Crystal, Symmetry, Case, Theory, Remark, Result
TiNi3, P21/m, -, OFR2, -, "near-Fermi-level density of states (DOS, window half-width ≈ 0.4 eV) 0.903 states/eV per atom"
Cu6MnMo, P-6m2, at the lattice parameters of MoMnCo6, r2SCAN meta-GGA, -, "near-Fermi-level density of states (DOS, window half-width ≈ 0.2 eV) 0.566 states/eV per atom; DOS spin polarization near EF -26.02 %; largest on-site spin moment 3.923 Bohr magnetons"
TaNi7, P-6m2, -, r2SCAN meta-GGA, without LO-TO splitting, highest phonon wavenumber at q = 0 (without LO–TO splitting) 292 cm-1
wolframite-type GaTaO4, P2/c, +1% biaxial strain in the (010) plane, LAK, -, calculated minimum direct energy gap 4.485 eV
La4NiPdN4, Cmmm, -, PBEsol+DMFT, -, highest long-lived on-site d-electron moment in the paramagnetic (PM) phase 0.000 Bohr magnetons; largest instantaneous d-electron local moment 0.783 Bohr magnetons; quasi-particle mass in units of the bare band mass 1.010
Co7CuN2, P4/mmm, -, HSE12s, -, calculated Eg 0.00 eV
TlLiHgTe2, I-4m2, -, AM05, -, me* 0.45 m₀
CdNi6Ta, P4/mmm, -, DFT (PBEsol), -, optical reflectance for 589 nm light 63.35 %; extinction coefficient at 589 nm 4.065; index of refraction at 193 nm 1.155; extinction coefficient at 193 nm 2.002